- pristine molybdenum (110) substrate, surface Mo atom (bonded to 10 Mo, and to O and S of the adsorbate; 0.1 Å above the adsorbate-free surface's top heavy atom) beside reacted MeSO3H (split into CH3OS (on Mo), O (on Mo) and OH (on Mo)), coverage 0.89 × 10¹⁴ cm⁻²: PBEsol ΔSCF on r²SCAN+rVV10 geometries (remark: its lab check passed, but had no case like this; other products may be lower) Mo 3d5/2 binding energy (referenced to the Fermi level, calibrated to one measured line) 227.91 eV, molybdenum 3d5/2 core-electron binding energy shift (ΔCEBE) from the same level in the substrate 0.01 eV